{"formula": "hydroxylated monoclinic ZrO₂(1̄11) with 4.5 bridging OH nm⁻²", "case": "reaction O-H* + Hf(NMe2)4 → O-Hf(NMe2)3* + HNMe2 (Hf(NMe2)4 = tetrakis(dimethylamido)hafnium) at a full inhibitor layer of butanethiol (bound by BuSH + OH* → C4H9S* + H2O; 3.0 per nm²), 1.33 nm² supercell, gas pressure 10 Pa", "xc": "transition-state theory on HSE06-D3(BJ)//r²SCAN+rVV10", "remark": "not checked against measurements; with estimated vibrations", "log10 of the net rate per site in s⁻¹, ignoring competing reactions (150 °C)": -11.8, "log10 of the net rate per site in s⁻¹, ignoring competing reactions (250 °C)": -11.1, "log10 of the net rate per site in s⁻¹, ignoring competing reactions (350 °C)": -10.6}
{"formula": "low-density a-InGaZnO₄ model with ρ = 5.24 g·cm⁻³", "case": "O atom (bonded to 1 In and 2 Ga; 2.53 Å from the defect) at interstitial H (charge -1; as H on metal; nearest metals In at 1.9 Å, In at 2.1 Å, Ga at 3.1 Å, Ga at 3.1 Å and Zn at 3.4 Å)", "xc": "LAK on r²SCAN geometries", "remark": "such values missed their lab check; a learned potential made the glass; usually not the lowest form at this charge", "quadrupole coupling C_Q of ¹⁷O [MHz]": 5.41}
{"formula": "α-cristobalite SiO₂(101) terminated by 4.9 non-geminal single silanol groups per nm²", "case": "reaction O-VOCl2* + H2O → O-VOCl(OH)* + HCl (co-reactant's ligand exchange; following O-H* + VOCl3 → O-VOCl2* + HCl; the grafted V is bonded to one O of the surface), in-plane supercell area 1.63 nm²", "xc": "rev-vdW-DF2//r²SCAN+rVV10", "remark": "r2SCAN+rVV10 missed its lab check on barriers", "activation barrier (from the adsorbed state) [eV]": 0.74, "transition-state energy (relative to the separated reactants) [eV]": 0.07, "reverse barrier (from the adsorbed products) [eV]": 0.33, "overall barrier (largest rise from any state to a later one, desorption included) [eV]": 0.86}
{"formula": "reactant complex of the gas-phase reaction Mo(MeCp)(CO)2(NO) + SiH(NH2)3 → MoH(CO)2(NO) + Si(NH2)3(cyclo[C(CH3)CHCHCHCH])", "case": "singlet; second reactant: a molecular model of a hydride on nitride; surface modeled: silicon nitride", "xc": "ωB97X-D3(BJ)", "Mo-C distance (bond that the reaction breaks) [Å]": 2.33, "Mo-C Mayer bond order (bond that the reaction breaks)": 1.80, "Si-H distance (bond that the reaction breaks) [Å]": 1.49, "Si-H Mayer bond order (bond that the reaction breaks)": 0.95, "Mo-H distance (bond that the reaction forms) [Å]": 3.77, "Mo-H Mayer bond order (bond that the reaction forms)": 0.00}
{"formula": "monoclinic (P21/c) ZrO2 with Y on 6.25% of the cation sites, Si on 3.12% of the cation sites and compensating vacancies on 1.56% of the O sites", "case": "stress-free, one quasi-random Zr29Y2SiO63 cell", "xc": "LDA", "remark": "not checked against measurements", "mean optical permittivity": 5.12}
{"formula": "self-adatom on the (210) surface of face-centered cubic copper", "case": "surface reconstruction not considered", "xc": "PBEsol + transition-state theory with r²SCAN vibrations", "remark": "the same calculation in r2SCAN missed its lab check; this ideal face wouldn't be stable in equilibrium", "log10 of the defect's own diffusion coefficient in cm²/s at 300 °C (along [001])": -8.2}
{"formula": "wurtzite GaN co-doped with Ca (33.3% of cation sites) and Nb (16.7% of cation sites)", "case": "unstressed single-domain crystal, disorder represented by a single Ga₂₄Ca₁₆Nb₈N₄₈ quasirandom cell", "xc": "HSE06", "remark": "not checked against measurements; functionals disagree widely", "piezoelectric constant e33 [C/m²]": 0.11}
{"formula": "alpha-alumina", "case": "Br(O), M_tot = 1 μ_B at q = +4, M_tot = 2 μ_B at q = +3, metastable state at q = +3", "xc": "r2SCAN", "remark": "it has rearranged away from the named sites; one charge is never the lowest (negative U); the spin is unsure; a lower electronic state was found; an unsure charge correction; such barriers missed their lab check, and real ones can be far lower", "classical capture barrier from the configuration-coordinate curves (hole capture at charge +3) [eV]": 0.30, "Marcus capture barrier (hole capture at charge +3) [eV]": 0.27}
{"formula": "diamond cubic Si", "sg": "Fd-3m", "case": "C on Si's site next to interstitial Cr, charge 0, spin 2, about Cs symmetry, nucleus: Si with 1 C at 1.94 Å, 3 Si at 2.33 to 2.48 Å and 1 Cr at 2.56 Å, 2.56 Å from the atom with the most spin, mean of 2 alike", "xc": "HSE06", "remark": "the isotropic part lacks core polarization", "isotropic ²⁹Si hyperfine coupling a [MHz]": 5.17, "axial ²⁹Si hyperfine coupling b (A∥ = a + 2b) [MHz]": -0.80}
{"formula": "Σ29 (423)[11-2] symmetric tilt grain boundary in rock-salt TiN", "xc": "RPBE", "remark": "not checked against measurements", "work of separation [J/m²]": 2.39}
{"formula": "W(110) at a terrace loading of 3.5 Cl/nm²", "case": "etch step *WOCl2 + *Cl → WOCl3(g) (the W is an adatom, and takes Cl from the terrace), 1.13 nm² slab cell", "xc": "RPBE//r²SCAN+rVV10", "remark": "not checked against measurements; the product is barely a minimum", "reaction energy (to the adsorbed products, before desorption) [eV]": 0.65}
{"formula": "silicon (space group Fd-3m) substitutionally doped with aluminum to 7.7×10²⁰ atoms/cm³ (1.56 atomic percent)", "case": "neutral dopants in a periodic supercell, undoped r2SCAN lattice parameters, without SOC", "xc": "LAK on r²SCAN geometries", "remark": "not checked against measurements", "Fermi level below the valence band edge [eV]": 0.234, "Fermi level below the conduction band edge [eV]": 1.295}
{"formula": "(0001) face of bare ruthenium", "case": "ordered monolayer of the phosphonic acid C4H11O3P (R-PO(OH)2 → RPO3H* + ½ H2, R = butyl)", "xc": "optB88-vdW on rev-vdW-DF2 geometries", "remark": "this kind of calculation missed its lab check", "packing density with the lowest energy per molecule (out of 3.17, 3.97 and 4.54) [molecules/nm²]": 4.54}
{"formula": "zinc-blende indium phosphide", "case": "Coᵢ", "xc": "DD-RSH-CAM", "remark": "a lower state may be missing; a further charge may be stable; this method missed its lab check", "highest stable charge [e]": 2, "lowest stable charge [e]": 0.00}
{"formula": "a regular Si-Si bond with added NH near the interface of nitrided SiO2 on Si(001)", "case": "1.2 Å into the Si from interface 1", "xc": "r2SCAN", "remark": "one site in one model; a lower structure may be missing; not checked against measurements", "passivation reaction energy (negative if exothermic) exchanging atoms with N2 molecules and H2 molecules (Fermi level at mid-gap of Si) [eV]": -1.61, "passivation reaction energy (negative if exothermic) from NH3, releasing H2 (Fermi level at mid-gap of Si) [eV]": -0.62}
{"formula": "gas-phase reaction AlF → Al + F", "xc": "ωB97M(2)//PBE0-D3(BJ)", "remark": "not checked against measurements", "bond dissociation enthalpy at 298 K [kJ/mol]": 674.0}
{"formula": "the reaction OSiO* → SiO* + O* on Ni/Si-terminated NiSi(111)", "xc": "harmonic transition-state theory on optB88-vdW//rev-vdW-DF2", "remark": "the same calculation in rev-vdW-DF2 missed its lab check on barriers; the barrier may be too low, as DFT didn't follow the whole path", "log10 of the forward rate constant in s⁻¹ (200 °C)": 8.0, "log10 of the forward rate constant in s⁻¹ (300 °C)": 8.8, "log10 of the forward rate constant in s⁻¹ (400 °C)": 9.4, "log10 of the backward rate constant in s⁻¹ (300 °C, per site at unit coverages)": 9.0}
{"formula": "Hf₀.₅Zr₀.₅O₂ in the tetragonal P42/nmc structure with Pb replacing 3.12% of the cations, charge-balanced by vacancies on 1.56% of the O sites", "case": "no applied stress, one SQS realization with cell contents Zr₁₆Hf₁₅PbO₆₃", "xc": "HSE06 on r²SCAN+rVV10 geometries", "remark": "the same calculation in r2SCAN+rVV10 missed its lab check", "energy relative to the polar Pca21 phase [meV per formula unit]": 46.6}
{"formula": "beta-Ga2O3", "sg": "C2/m", "case": "vacancy on O's site, threefold (two octahedral Ga neighbors) O site, neutral, averaged over directions", "xc": "HSE06 (partly with r²SCAN force constants) + T-matrix and Boltzmann transport", "remark": "the same calculation in r2SCAN missed its lab check; a lower structure may have been missed; this charge state may not be the stable one", "threshold defect concentration (lowering the lattice thermal conductivity at 300 K by 10%) [cm⁻³]": 4.5e+19, "threshold defect concentration (lowering the lattice thermal conductivity at 300 K by 50%) [cm⁻³]": 9.5e+20}
{"formula": "wurtzite ZnO", "sg": "P63mc", "case": "As on O's site, charge -1, no free-carrier scattering, 1e20 defects/cm³", "xc": "PBEsol (partly with r²SCAN force constants) + T-matrix and Boltzmann transport", "remark": "the same calculation in r2SCAN missed its lab check on dopants that give free carriers; the longest shear waves are probably too slow", "mean phonon-defect scattering rate from the mass change alone (0.5 THz) [ns⁻¹]": 0.010, "mean phonon-defect scattering rate from the mass change alone (1 THz) [ns⁻¹]": 0.16}
{"formula": "amorphous HfO2 with 6.7 OH per nm²", "case": "S atom (bonded to H and C, and to Hf of the surface) of intact adsorbed PhSH, coverage 0.84 per nm²", "xc": "r²SCAN+rVV10", "remark": "one small patch, and a learned potential made the glass", "bond length S-H [Å]": 1.34, "bond length S-C [Å]": 1.77, "bond length S-Hf (to the surface) [Å]": 3.03, "height above the adsorbate-free surface's top heavy atom [Å]": -0.8}
{"formula": "MgO", "sg": "Fm-3m", "case": "P on O's site, net spin 0 μB at charge +5 and 1 μB at charge +4", "xc": "HISS", "remark": "it has rearranged away from the named sites; one charge is never the lowest (negative U); an unsure charge correction; this method missed its lab check", "transition level above valence band (+5/+4) [eV]": 2.73, "transition level below conduction band (+5/+4) [eV]": 5.08}
{"formula": "charge-compensated La/Ce co-doped polar orthorhombic HfO₂ (Pca2_1) with La on 6.25% and Ce on 3.12% of cation sites and vacancies on 1.56% of O sites", "case": "no applied stress, one SQS realization with cell contents Hf₂₉La₂CeO₆₃", "xc": "HSE06", "mean static permittivity (at fixed strain)": 22.7, "static permittivity along the long axis a (at fixed strain)": 19.9, "static permittivity along b (at fixed strain)": 23.9, "static permittivity along the polar axis c (at fixed strain)": 24.4}
{"formula": "cubic rhodium (Rh)", "sg": "Fm3̄m", "case": "Cᵢ, p(CH₄) = p(H₂) = 1 bar, assuming no compound formation", "xc": "r²SCAN+rVV10 on rescaled r²SCAN geometries", "remark": "the same calculation in r2SCAN missed its lab check on heats of solution", "log10 of the solubility in C atoms per host atom (100 °C)": -19.7, "log10 of the solubility in C atoms per host atom (400 °C)": -8.6, "log10 of the solubility in C atoms per host atom (800 °C)": -3.2}
{"formula": "amorphous In-Zn oxide (In:Zn = 1:1)", "case": "O atom (bonded to 3 In and 1 Zn; 2.93 Å from the defect) at an O vacancy holding one H (charge +1; as H on metal; the missing O was bonded to 2 In and 1 Zn; nearest metals In at 2.0 Å, Zn at 2.1 Å, In at 2.2 Å, In at 3.1 Å and Zn at 3.7 Å)", "xc": "r2SCAN", "remark": "not checked against measurements; a learned potential made the glass; without the cell's charged background, about 0.2 eV higher per unit of positive charge; with the core hole its sign may differ", "initial-state O 1s binding-energy shift (relative to its element's mean in the defect-free film) [eV]": 0.12, "initial-state O 1s binding-energy shift (relative to the same atom without the defect) [eV]": 0.18}
{"formula": "reaction Ir(EtCp)(cod)* → Ir(cod)* + (EtCp)* on Ir(111) precovered with 5.0 O per nm²", "case": "1.61 nm² cell, cod: 1,5-cyclooctadiene", "xc": "harmonic transition-state theory on optB88-vdW//rev-vdW-DF2", "remark": "the same calculation in rev-vdW-DF2 missed its lab check on clean surfaces' barriers; any barrier to entering the layer is left out; the saddle is mainly another motion than the bond's breaking; may be too fast, as any rise to the separated fragments isn't counted", "log10 of the reaction probability per collision from the gas (300 °C, if the layer doesn't block it)": 0.0}
{"formula": "the gas-phase dissociation SiCl(OH)3 → SiCl(OH)2 + OH", "xc": "CCSD(T)//ωB97X-D3(BJ)", "remark": "not checked against measurements", "bond dissociation energy at 0 K [eV]": 5.82}
{"formula": "Cu₂O(100) with 5.6 bridging OH/nm² (model of native copper oxide)", "case": "reaction BuSH → SBu* + H* (by S-H scission; BuSH = butanethiol), in-plane cell area 1.43 nm²", "xc": "HSE06-D3(BJ)//r²SCAN+rVV10", "remark": "r2SCAN+rVV10 missed its lab check on barriers", "activation barrier (from the adsorbed state) [eV]": 0.73, "transition-state energy (relative to the separated reactants) [eV]": -0.13}
{"formula": "gas-phase reaction Cu(nacnac)(PEt3) → Cu(nacnac) + PEt3", "case": "nacnac: N,N'-dimethyl-2,4-pentanediiminato", "xc": "r²SCAN-D4//PBE0-D3(BJ)", "remark": "this method missed its lab check", "bond dissociation enthalpy at 298 K [kJ/mol]": 169.1}
{"formula": "gas-phase reaction ReO3(OiPr) → ReO3(OH) + propene", "xc": "transition-state theory on ωB97M-V//PBE0-D3(BJ)", "remark": "not checked against measurements", "log10 of the high-pressure rate constant in s⁻¹ (200 °C)": -6.3, "log10 of the high-pressure rate constant in s⁻¹ (300 °C)": -2.8, "log10 of the high-pressure rate constant in s⁻¹ (400 °C)": -0.3}
{"formula": "β-silicon nitride", "sg": "P6₃/m", "case": "Se(N), N site in a shell of 3 Si, mean radius 1.74 Å, charge states +1 and 0 with net moments of 0 μB and 1 μB respectively, the 0 state being metastable", "xc": "HISS", "remark": "one charge is never the lowest (negative U); such values missed their lab check", "relaxation energy (charge +1, from the geometry of charge 0) [eV]": 1.86, "Huang Rhys factor (charge +1, from the geometry of charge 0)": 31, "effective phonon energy (charge +1, along the +1/0 configuration coordinate) [meV]": 57, "effective phonon energy (charge 0, along the +1/0 configuration coordinate) [meV]": 57, "emission width at 0 K (hole capture at charge 0) [eV]": 0.82}
{"formula": "cubic silver (Ag)", "sg": "Fm3̄m", "case": "impurity-diffusion jump of one cobalt atom into a neighboring silver vacancy, d = 2.9 Å, Δ(x, y, z) = (0, 0.5, 0.5) in fractional coordinates", "xc": "PBEsol + a wind-force scattering model", "remark": "the same calculation in r2SCAN missed its lab check; rough, as its electronic state may switch along the path; the functionals differ widely", "electron-wind coefficient K, the wind's effective charge times the resistivity (negative if pushed along the electron flow) (current along the jump) [μΩ cm]": -361}